Ag4Sn in I4/m, tetragonal was studied in HISS, where its density of states within about 0.2 eV of the Fermi level equals 0.209 states/eV per atom.
Within r2SCAN+SOC, the (010) surface of Sr2PdAuIn4 in Amm2 (11.4 Å film) (remark: doubtful) is found to have a density of states within about 0.2 eV of the Fermi level of 0.519 states/eV per atom.
Within r2SCAN+SOC, the (010) facet of PtSi2 in Pnnm, orthorhombic (12.0-Å-thick slab) is found to have a density of states within about 0.2 eV of the Fermi level of 0.403 states/eV per atom.
Within vdW-DF-cx, the (100) facet of Ca2MgNi2 in Immm, orthorhombic (8.3-Å-thick slab) is found to have a density of states within about 0.2 eV of the Fermi level of 0.626 states/eV per atom.
Ta3WMo2 in P4/mmm, tetragonal was studied in OFR2, where its density of states within about 0.2 eV of the Fermi level equals 0.727 states/eV per atom.
The (100) facet of W2CoPt in I4/mmm, tetragonal (3.8-Å-thick slab) was studied in HSE06, where its density of states within about 0.2 eV of the Fermi level equals 0.729 states/eV per atom.
CaPtSiGe2 in I4mm, tetragonal was studied in MVS, where its density of states within about 0.2 eV of the Fermi level equals 0.298 states/eV per atom.
The (100) facet of ZrMoSi in Pnma, orthorhombic (3.5-Å-thick slab) was studied in HSE06, where its density of states within about 0.2 eV of the Fermi level equals 0.534 states/eV per atom.
Within PBEsol, the (11-20) facet of TaNbC2 in R3m, rhombohedral (6.2-Å-thick slab) is found to have a density of states within about 0.2 eV of the Fermi level of 0.398 states/eV per atom.
The (001) surface of Ta11Ru in Immm (20.6 Å film) was studied in PBEsol, where its density of states within about 0.2 eV of the Fermi level equals 1.011 states/eV per atom.
Within BEEF-vdW, Ti2Ir3Sn2 in R3m, rhombohedral is found to have a density of states within about 0.2 eV of the Fermi level of 1.086 states/eV per atom.
The (110) surface of WIr3Co2 in C2/m (7.6 Å film) was studied in r2SCAN, where its density of states within about 0.2 eV of the Fermi level equals 0.970 states/eV per atom, its spin polarisation near the Fermi level equals -23.21 % and its largest spin moment on one atom equals 2.164 μB.